First-principles data

HCHO on clean NiSi(010) (Pnma setting, b the shortest axis), adsorbed as the whole molecule, 0.89 per square nanometre
functional: r2SCAN+rVV10
remark: the thin slab distorts; the surface is metastable, as it has a lower form
shortest bond from adsorbate C to surface Si: 1.96 Å
shortest bond from adsorbate O to surface Si: 1.66 Å
largest change in C-O bond length on adsorption: 0.239 Å
largest change in C-H bond length on adsorption: -0.015 Å